formula; system; functional; remark; mean ICOHP of the intact back bonds to Ge, Si before the modification (surface Ge bonded to 1 H of the added atoms) [eV]; mean ICOHP of the intact back bonds to Ge, Si after the modification (surface Ge bonded to 1 H of the added atoms) [eV]
Si0.5Ge0.5(100) with the buckled-dimer p(2×2) reconstruction, originally bare, with an adsorbed H density of 4.9 atoms nm⁻²; 1.23 nm² cell; r2SCAN+rVV10; "from a provisional projection; one random arrangement of the alloy"; -4.77; -5.16